Simulation summary

r2SCAN run on Re2SeTe3 (space group P-1), Se_i× center, vs. pure elements, 36 atoms/cell (remark: doubtful: it includes the strain energy of another functional's geometry) finished: E_form = 1.98 eV
HSE06 run on BaScAuS3 (barium scandium gold sulfide) (space group P21/m), (0 1 0) surface, 9.8 Å slab finished: average nearest-neighbor distance = 2.530 Å, film thickness measured between the outermost atomic centers = 10.19 Å, separation of the closest pair of atoms = 2.337 Å
HSE06 run on Ti4TaNb3C8 (titanium tantalum niobium carbide) (space group C2/m), Vac_Nb× center (site 1 of 2), vs. pure elements, 48 atoms/cell (remark: doubtful: it includes the strain energy of another functional's geometry) finished: E_form = 6.26 eV
r2SCAN run on Sr2RhH5 (strontium rhodium hydride) (space group I4mm) finished: average volume per atom = 13.8 Å³/atom
r2SCAN+D3(BJ)-ATM run on BaSr2RhO5 (barium strontium rhodium oxide) (space group Immm), (0 1 0) surface, 5.9 Å slab finished: net magnetic moment μ = 0.11 Bohr magnetons per atom
r2SCAN run on La2NiAgZn (space group P21/m) finished: unit cell dimension a = 7.376 Å, unit-cell parameter b = 4.548 Å, c = 7.592 Å, angle β between the conventional lattice vectors a and c = 112.4 °
r2SCAN+D3(BJ) run on Ga2TeS (space group P-3m1), sheet, 1 layer (remark: doubtful) finished: electron affinity = 3.66 eV
optB86b-vdW run on C49 TiSi2 (space group Cmcm) finished: mean density of states in a window of roughly ±0.4 eV centred on EF = 0.292 states/eV per atom
PBEsol run on La4BiAsSe2 (space group P2/m), neutral La interstitial, 32-atom cell finished: mean density of states in a window of roughly ±0.4 eV centred on EF = 0.504 states/eV per atom
r2SCAN run on Nb3Sb (niobium antimonide) (space group Pm-3n), Vac_Nb× center, supercell size: 32 atoms, chemical potential limit: Nb-rich finished: E_form = 2.57 eV
HSEsol run on intermetallic V4Pd (1 0 0) (space group Fmmm), 7.7 Å slab finished: computed bandgap = 0.00 eV
OFR2 run on Mo2S2SeTe (space group Pm) finished: computed bandgap = 0.77 eV
HSE06 run on MgCd2Zn4O7 (magnesium cadmium zinc oxide) (space group Cm), Vac_Cd× center (site 2 of 2), vs. pure elements, 42 atoms/cell (remark: doubtful: it includes the strain energy of another functional's geometry) finished: E_form = 4.94 eV
PBEsol run on La2Ni2AsP (space group P-6m2) finished: unit cell dimension a = 4.052 Å, c = 8.107 Å
HSE06 run on ScPd5Si (space group P4/mmm) finished: mean density of states in a window of roughly ±0.4 eV centred on EF = 0.151 states/eV per atom
r2SCAN-L run on intermetallic NbCr (space group Pm-3m), Cr_Nb× center, supercell size: 32 atoms, chemical potential limit: Cr-rich (remark: doubtful: it includes the strain energy of another functional's geometry) finished: E_form = 0.67 eV